compound, functional, "r(N-I), leaving ligand, reactant geometry [Å]", sum of Wiberg-Mayer bond orders to the leaving ligand, inverse compliance constant of the breaking bond [N/m], "q_Bader(LG), reactant (LG = leaving group) [e]", electronic bond dissociation energy without fragment relaxation [kJ/mol]
gas-phase reaction NHI2 → NHI + I, PBE0-D3(BJ), 2.070, 0.96, 212, 0.28, 166